PBEsol run on Pb2Pd6Sc [P-62m] finished: volume = 17.2 Å³/atom
HSE06 run on Sn2Cd2Sr [P21/m], on the lattice of SrZn2Sn2 finished: calculated E_gap = 0.00 eV
optB88-vdW run on MoPtTi [Cmmm] (remark: doubtful: it includes the strain energy of another functional's geometry) finished: enthalpy of formation = -0.45 eV atom⁻¹
MACE-MPA-0 (machine-learned potential) run on Cd3SSeTe [Imm2] finished: volume = 30.8 Å³/atom